1. SrMg₂Zn₂In₂(11-20) slab in R-3m, No. 166, 6.9 Å film: PBEsol calculated Eg 0.00 eV
2. Y₂Sc₂BiTe₃ in Cmmm, No. 65: HSE06 calculated Eg 0.00 eV
3. Mo₂SSe₂Te in Cm, No. 8, nanosheet, 1 layer: HSE06+D3 calculated Eg 1.92 eV
4. alpha-OsP4 in P21/c, (010) surface, 4.7 Å film: HISS calculated Eg 1.12 eV; vs experiment: bulk OsP4 (r, CdP4 type, P21/c): band gap = 0.4 eV (powder, 300 to 500 K, thermal gap, twice the resistivity activation energy, resistivity vs temperature)